tetragonal Ga5 Ru1 Zr1 [P4/mmm]; r2SCAN; ρ × λ (worst axis): 17.0 ×10⁻¹⁶ Ω m²
monoclinic C3 Hf4 Nb2 S3 [C2/c]; r2SCAN; avg. Bader charge (Hf): 1.88 e; avg. Bader charge (Nb): 1.47 e; avg. Bader charge (C): -2.12 e; avg. Bader charge (S): -1.36 e
tetragonal Ce4 Cl1 I3 O4 [P4mm]; r2SCAN+rVV10; heat of formation: -3.09 eV per atom
rhombohedral Fe1 Ni2 O6 Sb1 [R3]; r2SCAN+U; single-crystal elastic constant C11: 333 GPa; single-crystal elastic constant C12: 147 GPa; single-crystal elastic constant C13: 134 GPa; single-crystal elastic constant C33: 297 GPa; single-crystal elastic constant C44: 94.8 GPa; single-crystal elastic constant C14: 1.6 GPa
Ca2Tc3O8 [C2/m]; HSE06; calculated Eg^dir: 3.15 eV
triclinic C16H10O2S [P-1]; r2SCAN+rVV10; average Bader volume of C: 10.5 Å³; average Bader volume of H: 6.1 Å³; average Bader volume of O: 17.6 Å³; average Bader volume of S: 26.1 Å³
orthorhombic B10 Nd2 Ni1 [Pbam]; r2SCAN; ε″ (interband, 3 eV): 9.2; ε″ (interband, 5 eV): 8.5
monoclinic Cs3 F1 H1 I1 [P2_1/m]; r2SCAN+rVV10; electron effective mass along the b axis: 0.81 m0; electron effective mass at 4° from [101]: 0.90 m0; electron effective mass at 7° from [10−1]: 4.8 m0